Calculated properties

stannite-type Ag₂ZnSnS₄, (110) in-plane biaxial strain of +0.5% / PET-OMAD-S (machine-learned potential) / mean atomic volume: 22.4 Å^3/atom
ordered WSi₀.₅Ge₀.₅ (P2/m) / DFT-PBEsol / K_0: 216 GPa
NiAu₂Ag (Cm) / AM05 / mean density of states in a window of roughly ±0.4 eV centred on E_F: 0.855 states/eV per atom
Ag₃Pd (Pm3̄m), keeping the Ag₃Cu lattice / vdW-DF3-opt1 (remark: doubtful) / mean density of states in a window of roughly ±0.2 eV centred on E_F: 0.267 states/eV per atom / average Fermi velocity: 9.143 10⁵ m/s
InB₄NAs₄ (R3m), (101̄0) in-plane biaxial strain of +2.4% / vdW-DF2 / total energy per atom referenced to zero strain: 13.04 meV atom⁻¹ / half-trace of the in-plane stress tensor (compression negative): 5.416 GPa
AgBS₂ (I4̄2d) / DFT-PBEsol / elastic stiffness constant C13: 88.36 GPa / elastic stiffness constant C33: 116.0 GPa / elastic stiffness constant C44: 14.99 GPa / Poisson's ratio (Voigt–Reuss–Hill average): 0.394 / polycrystalline P-wave velocity: 5.329 km/s / shear sound speed (polycrystalline): 2.227 km/s
Sc₃B₄ (Immm) / DFT-PBEsol / mean density of states in a window of roughly ±0.2 eV centred on E_F: 0.560 states/eV per atom / VRH shear modulus G: 120.2 GPa / VRH-averaged elastic modulus E: 278.2 GPa / Poisson's ratio (Voigt–Reuss–Hill average): 0.158 / polycrystalline P-wave velocity: 9.036 km/s / shear sound speed (polycrystalline): 5.761 km/s
Sr2CdI6 (C2/m) / r2SCAN+rVV10 (remark: without LO-TO splitting) / highest optical phonon frequency at Γ: 153 cm⁻¹
Ga₂AlNP₂ (Imm2) / revPBE0 / calculated minimum direct energy gap: 1.901 eV
Cu₂InSb₂ (P3̄m1), keeping the Zn₂InSb₂ lattice / DFT-PBEsol / ρ × λ parallel to the c axis: 15.21 10⁻¹⁶ Ω m²
Cu2InGaSe2S2 (Fmm2), -2.25% uniaxial strain along [010] / DFT-PBEsol / total energy per atom referenced to zero strain: 3.196 meV atom⁻¹ / uniaxial stress (+ tensile, − compressive): -2.156 GPa
InGa₅P₃Sb₃ (P3m1) / DFT-r2SCAN / lowest zone-center optical phonon frequency (negative if imaginary): 29.09 cm⁻¹
Ti2WC2Si (P-6m2) / DFT-PBEsol / electron-phonon resistivity at 300 K: 43.4 uOhm cm
RbTl₂NbSe₄ (I4̄2m) / MACE-MPA-0 (machine-learned potential) / formation energy per atom: -0.77 eV atom⁻¹
Er3InO (Pm-3m) / WC / maximum local spin moment: 2.392 μ_B
AlN, +0.5% [0001] uniaxial strain / DD-r2SCANH / calculated minimum direct energy gap: 6.669 eV [experimental value: unstrained AlN (2H, P63mc): band gap = 6.2 eV (300 K)]
BaCaOSe (P6₃mc) / LC-ωPBE (remark: without LO-TO splitting) / highest optical phonon frequency at Γ: 560 cm⁻¹
In2GeS (R-3m) / DFT-r2SCAN (remark: without LO-TO splitting) / highest optical phonon frequency at Γ: 173 cm⁻¹
MnTeF (P3m1), keeping the MnSeF lattice / DFT-HSE06 / calculated bandgap: 0.00 eV
Sn₂BiSbTe₅ (R3m) / BEEF-vdW / mean atomic volume: 36.5 Å^3/atom
scheelite-type YVO₄, -1% [001] uniaxial strain / DFT-HSE06 / calculated minimum direct energy gap: 4.391 eV [experimental value: unstrained YVO4 (I41/amd): optical gap = 4.0 eV (approximate absorption edge)]
ZnSiN2 (R-3m), at 8 GPa / DFT-PBEsol / volumetric change: -2.940 %
In2Al2SbAs3 (P-4m2) / DFT-PBEsol / elastic stiffness constant C33: 81.81 GPa / elastic stiffness constant C44: 35.88 GPa / Poisson's ratio (Voigt–Reuss–Hill average): 0.290 / Vickers hardness (empirical model): 4.389 GPa / polycrystalline P-wave velocity: 4.488 km/s / shear sound speed (polycrystalline): 2.441 km/s
FrCs₃At₄ (Im3̄m) / r2SCAN+D3(BJ)-ATM / formation energy per atom: -1.81 eV atom⁻¹